Calculated properties

| Formula | Case | Functional | Remark | Result |
|---|---|---|---|---|
| hydroxylated bixbyite In2O3(111), with 3.4 bridging OH per nm² | reaction OH* + NH3 → NH2* + H2O (surface group's replacement), 1.78 nm² cell | transition-state theory on RPBE//r2SCAN+rVV10 | not checked against measurements; the barrier may be largely the molecule's release from another site | lg(k/s⁻¹), adsorbed state → TS, at 400 °C 5.7 |
| amorphous In-Ga-Zn oxide (In:Ga:Zn = 1:3:2) | O atom (neighbours Ga at 1.86 Å (which has 3 O), In at 2.08 Å (4 O), In at 2.15 Å (5 O); 2.6 Å from the defect) at an O vacancy holding one H (charge 0; as H on metal; the missing O was bonded to 1 In and 2 Ga; nearest metals Ga at 1.7 Å, In at 2.2 Å, Ga at 2.8 Å, Ga at 2.8 Å and Ga at 3.3 Å) | HSE06 on r2SCAN geometries | not checked against measurements; a learned potential made the glass; this form is never the stable one in HSE06 | Fermi contact coupling A$_{iso}$ of ¹⁷O -50.3 MHz; smallest-magnitude principal value of the ¹⁷O hyperfine tensor -37.2 MHz; principal ¹⁷O hyperfine coupling constant of intermediate magnitude -37.7 MHz; largest-magnitude ¹⁷O A-tensor principal component -76.1 MHz |
| pristine Mo(110) after an uptake of 1.2 H atoms nm⁻² | recoil ejection of MoH from the surface, outward-normal kick to the whole MoH group incl. shared ligands, 10 Mo-Mo and 2 H-Mo bonds to the surface, Mo 1.11 Å below the highest atom, 0.84 nm² cell, 0 K, single trajectory at 7.852 eV recoil | r2SCAN molecular dynamics | - | potential energy gain after 13.99 fs 0.93 eV; potential energy gain after 27.19 fs 2.05 eV; potential energy gain after 44.79 fs 3.32 eV; potential energy gain after 62.39 fs 4.43 eV; potential energy gain after 82.19 fs 5.41 eV; potential energy gain after 108.59 fs 6.35 eV |
| amorphous 1:3:6 indium-gallium-zinc oxide | O atom (bonded to 1 In, 1 Ga and 2 Zn; 3.05 Å from the defect) at an O vacancy holding two H (charge +2; as one H on metal and a hydroxyl; the missing O was bonded to 3 In and 1 Zn; nearest metals In at 2.2 Å, In at 2.4 Å, Zn at 2.5 Å, In at 3.1 Å and In at 3.2 Å) | r²SCAN | such values missed their lab check; a learned potential made the glass | C_Q(¹⁷O) 2.03 MHz; quadrupolar asymmetry 0.52 |
| Ga adatom on free-standing single-layer 1T-PtSe$_{2}$ with a V_Pt monovacancy | - | HSE06+rVV10 on r2SCAN+rVV10 geometries | the same calculation in r2SCAN+rVV10 missed its lab check | transition-state energy for penetration relative to the free atom -2.18 eV; saddle-point energy for permeation through the sheet, relative to an adatom on the pristine sheet -0.45 eV |
| CH3COCHCOCH3 adsorbate layer on the iridium (100) surface | 1.86 nm² cell, acac: acetylacetonate | r2SCAN+rVV10//rev-vdW-DF2 | not checked against measurements; at best metastable in rev-vdW-DF2; lies above a mixture of thinner and denser layers in rev-vdW-DF2 | E$_{f}$/adsorbate (mean) at 3.8 per nm², gas references CH$_{4}$, H$_{2}$O and H$_{2}$ 4.95 eV |
| lithium and scandium co-doped ZnO, rocksalt phase, at 8.33% and 8.33% of the cation sites, respectively | fully relaxed Zn$_{40}$Li$_{4}$Sc$_{4}$O$_{48}$ supercell, one special quasi-random structure | LDA | not checked against measurements | unit-cell edge length a 4.218 Å |
| corundum (Al2O3) | Bi on Al's site, net spin 0 μB at charge 0 and 1 μB at charge -1 | r²SCAN | from an extrapolated curve; such barriers missed their lab check, and real ones can be far lower | classical electron capture barrier at charge 0 from the configuration coordinate diagram 0.07 eV; Marcus barrier for electron capture in charge state 0 0.07 eV |
| w-AlN | complex of a zirconium dopant on an aluminum site and a germanium dopant on an aluminum site (ZrAl–GeAl), charge +1, spin 1/2, about Cs symmetry, nucleus: Zr with 5 N at 2.04 to 2.71 Å, part of the defect and with the most spin | r2SCAN on HSE06 geometries | not checked against measurements; this charge is never the stable one | quadrupole interaction constant eQV_zz/h for zirconium-91 -26.7 MHz |
| abstraction reaction SiCl(CH$_{3}$)$_{3}$ + GeH$_{3}$ → Si(CH$_{3}$)$_{3}$ + GeH$_{3}$Cl in the gas phase | - | PW6B95-D3(BJ)//ωB97X-D3(BJ) | - | ΔH of reaction at 298 K 81.0 kJ mol⁻¹ |
| monoclinic (P21/c) ZrO2 with Sr on 3.12% of the cation sites and Mo on 3.12% of the cation sites | stress-free, one quasi-random Zr30SrMoO64 cell | GGA-PBEsol | not checked against measurements | calculated E$_{g}$ (counting any defect levels) 1.79 eV |
| SiH$_{2}$I$_{2}$* → SiH$_{2}$I* + I* on tetragonal WSi$_{2}$(112), Si-terminated, 9.6 CO nm⁻² precoverage | cell cross-section 1.24 nm^2 | RPBE//rev-vdW-DF2 | the surface itself rearranges; the layer rearranges into a lower form than its reference; an adsorbed state may be short-lived; the layer has a lower arrangement that the search missed; the barrier may be too high, as the path starts above the reactants' lowest state; counts from the reactant's rearranged layer; the top may be too high, as its layer is in a higher form than the reactant's; the search may have missed a lower arrangement of the layer; may include a further rebuilding of the surface; the layer is metastable; only an estimate, as no saddle converged | E$_{a}$,rev (from separately adsorbed products) 2.80 eV |